amorphous oxide with a metal composition of In:Ga:Zn = 10:1:1, O atom (of those within 4 Å) whose 1s level changes most at an O vacancy (charge +2) by r2SCAN with half a core hole (remark: such values missed their lab check; a learned potential made the glass; some sites aren't minima in HSE06; some sites include a lasting rearrangement of the glass) => site-averaged oxygen K-edge X-ray absorption centroid shift (33 sites, each referenced to the same atom without the defect) -0.19 eV, shift in the centre of gravity of the O K-edge absorption with respect to the same atom in the absence of the defect, minimum across 33 sites -0.99 eV, ΔE_centroid (O K-edge XAS, same atom with defect minus without, max over 33 sites) 0.54 eV, 1σ scatter of the O K-edge XAS center-of-gravity shift over 33 sites 0.30 eV, shift of the O K-edge absorption centroid relative to the same atom without the defect, mean over the 3 sites bonded to 2 In, 1 Ga and 1 Zn -0.42 eV, centroid shift of the O K-edge X-ray absorption, same atom with versus without the defect, mean over 6 sites bonded to 3 In -0.04 eV
amorphous InGaZnO4 (cooled at 270 K/ps), O atom (of those within 4 Å) whose 1s level changes most at an O vacancy (charge +2) by r2SCAN with a full core hole (remark: such values missed their lab check; a learned potential made the glass; some sites aren't minima in HSE06; some sites include a lasting rearrangement of the glass) => site-averaged oxygen K-edge X-ray absorption centroid shift (6 sites bonded to 1 indium and 2 gallium atoms, each referenced to the same atom without the defect) -0.16 eV, shift of the O K-edge absorption centroid relative to the same atom without the defect, mean over the 5 sites bonded to 1 In, 1 Ga and 2 Zn -0.03 eV
amorphous oxide with a metal composition of In:Ga:Zn = 2:1:1, hydroxyl's O at interstitial H (charge +1) by r2SCAN with half a core hole (remark: such values missed their lab check; a learned potential made the glass; some sites aren't minima in HSE06; some sites include a lasting rearrangement of the glass) => shift of the O K-edge absorption centroid relative to the same atom without the defect, mean over the 4 sites bonded to 1 In, 1 Ga and 1 Zn 1.43 eV, site-averaged oxygen K-edge X-ray absorption centroid shift (3 sites bonded to 1 indium and 2 zinc atoms, each referenced to the same atom without the defect) 1.42 eV